Computed values

We ran GGA-PBE on SnSi3O8 [Pmm2] (-2% uniaxial strain along [001]) and found that its distance from silicon to the furthest atom in its first coordination sphere is 1.972 Å and its average lateral strain is 0.737 %.

When PbGeP2 [P3m1, trigonal] is calculated with PBE+D3(BJ) (remark: doubtful: the cell is unstable against strain in DFT), the elastic constant C11 is 88.99 GPa, the elastic constant C12 is 24.79 GPa, the elastic constant C13 is 7.04 GPa, the elastic constant C33 is 40.45 GPa and the elastic constant C44 is -7.72 GPa.

We ran rVV10 on SnGeO2 [P4/nmm, tetragonal] (biaxially strained by +1.5% in the (001) plane) and found that its a-axis lattice constant is 3.833 Å, its lattice constant c is 9.328 Å, its mass density is 5.412 g/cm^3, its avg. NN distance rNN is 2.202 Å, its shortest Sn nearest-neighbour distance is 2.255 Å and its distance from tin to the furthest atom in its first coordination sphere is 2.255 Å.

When Ti2SiCN2 [P3m1, trigonal] is calculated with PET-OMat-S (machine-learned potential), the ΔEf is -0.96 eV per atom.

When VSrGeO5 [C2/c, monoclinic] is calculated with PBE+U, the volume is 13.0 A^3/atom.

When Ru8N5 [P4/mmm, tetragonal] is calculated with MS2, the N(E) within ~0.4 eV of EF is 1.103 states/eV per atom.

We ran GGA-PBE on InKSTe [Pmm2, orthorhombic] and found that its N(E) within ~0.2 eV of EF is 0.052 states/eV per atom.

When In4SeS3 [Pm, monoclinic] is calculated with GGA-PBEsol, the ΔEf is -0.52 eV per atom.